First-principles data

monoclinic C₁₆H₁₄BaO₈ [No. 15] by r²SCAN+rVV10 => Pugh's ratio B/G 2.10, longitudinal sound velocity 3.47 km/s, shear wave velocity 1.87 km/s, average acoustic velocity 2.09 km/s, Debye temperature θ_D 285 K, glass limit of κ_lat 0.84 W/(m·K)